Simulation summary

At the r2SCAN level, tetragonal AgCu2SbSe4 (I-42m) shows a shear modulus of 19 GPa and a Young's modulus of 51 GPa.
According to r²SCAN+rVV10, monoclinic GeOsS (P21/c) has a net magnetic moment of 0.00 μB per atom.
According to r2SCAN, LaNi2SbP (P4/nmm) has a density of 7.57 g/cm³, an energy above competing phases of 53 meV/atom, a cohesive energy of 4.74 eV/atom and a states at Fermi level of 0.39 per eV per atom.
At the r²SCAN+rVV10 level, monoclinic KThPa2O3N3(001) (C2/m) shows a surface energy of 0.47 J/m².
At the r²SCAN+rVV10 level, monoclinic NaCaSn3GeAs4 (Pm) shows a net magnetic moment of 0.00 μB per atom.
At the HSE06 level, orthorhombic Li5AlTe4 (Pmmn) shows a calculated band gap of 3.07 eV.
According to r²SCAN+rVV10, tetragonal La3RuSbSiO2Cl (P4/nmm) has a bulk modulus of 83 GPa.
According to r2SCAN, Mn2Ni3Sn2 (P-4m2) has a bulk modulus of 129 GPa.
According to r2SCAN, monoclinic Co15RuAl15B (Pc) has a net magnetic moment of 0.00 μB per atom.
According to r²SCAN+rVV10, RhTi4Te10 (C2/m) has a shear modulus of 17 GPa and a Young's modulus of 44 GPa.
At the r2SCAN level, NaCa3Si8 (R-3m) shows a density of 2.27 g/cm³, an energy above competing phases of 11 meV/atom, a cohesive energy of 4.05 eV/atom and a states at Fermi level of 0.10 per eV per atom.
According to r²SCAN+U, rhombohedral YCu31O48 (R3) has a bulk modulus of 191 GPa.
According to r²SCAN+D4, tetragonal CdI2 (P42/nmc) has a net magnetic moment of 0.00 μB per atom.
According to r2SCAN, V2GaN (P63/mmc) has a density of 6.61 g/cm³, a cohesive energy of 5.11 eV/atom and a states at Fermi level of 0.678 per eV per atom.
According to isotropic Eliashberg theory in r²SCAN, HoBeSi (P-6m2) has a superconducting temperature by isotropic Eliashberg theory in r2SCAN of 0.0 K.
According to r²SCAN+U, CoFe7Si4O16 (Pc) has a formation energy of -2.18 eV per atom.
According to PBEsol, trigonal CsBi6Hf15N12 (P-31m) has a formation energy of -1.37 eV per atom.
According to r²SCAN+rVV10, monoclinic TlGaS2 has a calculated band gap of 1.91 eV. Experiment gives TlGaS2 (C2/c) a band gap of 2.45 eV (direct).
According to r2SCAN, hexagonal ordered Rb0.5Na0.5DyO2 (P63mc) has a shear modulus of 40 GPa and a Young's modulus of 103 GPa.
According to HSE06+D3, CsCuWS4 (I-4) has a net magnetic moment of 0.00 μB per atom.
At the r²SCAN+rVV10 level, tetragonal Ta4WMo2As2 (I4/mmm) shows a formation energy of -0.30 eV per atom.
According to HSE06, cubic NaSiO(OH)3 (P213) has a calculated least direct gap of 6.62 eV.
According to r2SCAN, triclinic ordered TiGe0.25Si1.75 (P-1) has a bulk modulus of 132 GPa.
According to r2SCAN, orthorhombic PtGa3 (Cmcm) has a net magnetic moment of 0.00 μB per atom.